With r2SCAN+rVV10, we obtain for Cs2O (space group P-3m1) (remark: without LO-TO splitting) a maximum zone-center phonon frequency (no LO-TO splitting) of 296 cm^-1.
With r2SCAN+rVV10, for the best-conducting or the mean polarisation, we obtain for Zr2S (space group P-3m1) (remark: above a zero of ε1 at 1.82 eV that is too damped to count) an Epl of the lowest plasmon mode (best-conducting or average polarization) of 15.42 eV.
With r2SCAN+rVV10, we obtain for PdY2Te6 (space group C2/m) a maximum Drude plasma frequency of 1.93 eV and a ratio of the largest to the intermediate principal plasma frequency of 1.3.
Calculations on Al3Li9B16 (space group R-3m) with r²SCAN yield a ΔEf of -0.17 eV per atom.
With r2SCAN+rVV10, we obtain for KMo3Se9 (space group P1) a transport spin polarisation Pt (negative for minority spin) of 0.0 %, a √⟨v_F²⟩ of 6.42 10⁵ m/s, a lowest Drude plasma frequency in any crystal direction of 0.18 eV, a ρλ product of 101.4 10⁻¹⁶ Ω m², a product of bulk resistivity and mean free path along the most favourable axis of 35.6 10⁻¹⁶ Ω m² and a maximum Drude plasma frequency of 3.06 eV.
Calculations on MnNaSb (space group Cmcm) with r2SCAN+rVV10 yield a maximum eigenvalue of the hole effective-mass tensor of 3.34 m_e, an energy separation to the next band at the valence band maximum of 0.32 eV, a closest approach in energy of the next band to the lowest conduction band in the vicinity of the CBM of 0.00 eV and a smallest energy separation to the next band among states near the valence band maximum of 0.08 eV.
With HSE, we obtain for LuSF (space group P4/nmm) a calculated Eg^dir of 2.35 eV.
With r²SCAN, we obtain for Ti2Mg6SiC (space group P3m1) a mass per unit volume of 2.53 g/cm3, an E_compound − E_competing phases of 122 meV per atom, a cohesive energy (E_coh) of 3.43 eV per atom and a total density of states (TDOS) at EF of 0.36 per eV per atom.
With HSE, we obtain for Hg7Sb2OF14 (space group P1) a calculated band gap of 2.86 eV.
Calculations on SnBi2Te4 (space group R-3m) with r2SCAN with spin-orbit coupling yield an E_inv (r2SCAN, negative for inverted bands) of -0.14 eV.
Calculations on IrMgLi2 (space group P-43m) with r2SCAN, from the optical spectrum yield a plasma frequency ωp of the free electrons of 5.25 eV.
With r2SCAN+rVV10, we obtain for AgNa2As (space group Cmcm) a ΔEf of -0.45 eV per atom.